β-PdZn (P4/mmm) was studied in rev-vdW-DF2, where its nearest-neighbour Pd-Pd distance equals 2.888 Å, its closest Pd-Zn contact equals 2.656 Å and its nearest-neighbour Zn-Zn distance equals 2.888 Å.